First-principles data

| Compound | System | Method | Remark | Peak photoabsorption cross section in the single-peaked O K-edge spectrum [Mb] |
|---|---|---|---|---|
| non-crystalline InGaZnO₄ | mean spectrum of 8 random O atoms, no defects, quench #1, broadening = 1 eV, energy calibrated to expt. ZnO peak | r2SCAN with half a core hole | not checked against measurements; a learned potential made the glass | 0.93 |